Computed values

At the vdW-DF3-opt1 level, ordered RhAl0.625Ga0.375 (R3, no. 146) (remark: doubtful: it includes the strain energy of another functional's geometry) shows a formation energy per atom of -0.79 eV/atom. According to SCAN+rVV10, C10H10Au2Cl2N2Se2 (P-1) (remark: doubtful: it includes the strain energy of another functional's geometry) has a formation energy per atom of -0.04 eV/atom. According to r2SCAN+rVV10, Ta2NbMo3 (R-3m, no. 166) has a formation energy per atom of 0.03 eV/atom. According to DFT-PBEsol, ThPb (I41/amd, no. 141) has a formation energy per atom of -0.28 eV/atom. According to hybrid DFT (HSE06), indium disilicate (C2/m, no. 12) has a formation energy per atom of -2.35 eV/atom. At the r2SCAN+D3(BJ) level, Li2TiI6 (P-31m, no. 162) shows a formation energy per atom of -1.34 eV/atom. According to DFT-PBEsol, MgFeRh4Al2 (P4/mmm) has a formation energy per atom of -0.71 eV/atom. At the DFT (r2SCAN) level, Li4Ag (I4/m, no. 87) shows a formation energy per atom of -0.10 eV/atom. According to DFT (r2SCAN), Pt3CuAl2 (P3m1, no. 156) has a formation energy per atom of -0.54 eV/atom. At the MACE-MPA-0 (machine-learned potential) level, Ca7Bi3O2 (I4/mmm) shows a formation energy per atom of -1.60 eV/atom. According to rVV10, C17H10N5O8Te4 (P-1, no. 2) has a formation energy per atom of -0.08 eV/atom. According to DFT (r2SCAN), ScAgZrSe4 (Imma, no. 74) has a formation energy per atom of -1.42 eV/atom. According to SevenNet-0 (machine-learned potential), Co3GaAl2 (I4/mmm, no. 139) (I4/mmm chemical order, 56% hetero-pairs) has a formation energy per atom of -0.53 eV/atom. At the DFT (r2SCAN) level, Ba2Au5BiSb2 (P-4m2, no. 115) shows a formation energy per atom of -0.49 eV/atom. According to BEEF-vdW, Pd2Ni12CuAg (Cmmm) (remark: doubtful: it includes the strain energy of another functional's geometry) has a formation energy per atom of 0.09 eV/atom. According to r2SCAN+rVV10, Ti3Ni2Cu (P-3m1) (remark: doubtful: it includes the strain energy of another functional's geometry) has a formation energy per atom of -0.25 eV/atom. According to DFT (r2SCAN), V4Fe5Ge (P4/mmm, no. 123) (remark: doubtful) has a formation energy per atom of -0.03 eV/atom. According to r2SCAN+rVV10, CeNiHg (P-62m, no. 189) has a formation energy per atom of -0.33 eV/atom. At the DFT (r2SCAN) level, Mg3Y3RhCuZn (P-62m) shows a formation energy per atom of -0.42 eV/atom. At the RPA@r2SCAN level, HfWB2 (Amm2) shows a formation energy per atom of -0.67 eV/atom. According to r2SCAN-L, Ti2ZrSe2Te4 (P3m1, no. 156) (remark: doubtful: it includes the strain energy of another functional's geometry) has a formation energy per atom of -0.85 eV/atom. According to SCAN+rVV10, Ag7Tl (Fm-3m, no. 225) has a formation energy per atom of 0.05 eV/atom. According to mBEEF, PbSiTeO6 (P-6c2, no. 188) has a formation energy per atom of -1.85 eV/atom. According to RPA@r2SCAN, NaCdPbSb (F-43m, no. 216) has a formation energy per atom of -0.11 eV/atom. According to MACE-MPA-0 (machine-learned potential), Nb2Mn (I4/mmm) has a formation energy per atom of -0.08 eV/atom. According to DFT (LDA), AuAlGeSe4 (I-4, no. 82) has a formation energy per atom of -0.38 eV/atom. According to hybrid DFT (HSE06), ordered Si0.5Ge0.5O2 (I-4, no. 82) has a formation energy per atom of -2.35 eV/atom. At the DFT (LDA) level, KTi2PbO6 (C2/c) (remark: doubtful: it includes the strain energy of another functional's geometry) shows a formation energy per atom of -2.67 eV/atom. At the DFT-PBEsol level, Pb3Nb2ZrO9 (P-3m1, no. 164) shows a formation energy per atom of -2.19 eV/atom. At the SevenNet-0 (machine-learned potential) level, ordered Mg0.6Hg0.2Zn0.2S (R3m, no. 160) shows a formation energy per atom of -1.02 eV/atom. At the DFT (LDA) level, BaPtO3 (P6322) (remark: doubtful: it includes the strain energy of another functional's geometry) shows a formation energy per atom of -1.87 eV/atom. At the DFT (r2SCAN) level, Mg3SSe2 (P3m1, no. 156) shows a formation energy per atom of -1.53 eV/atom.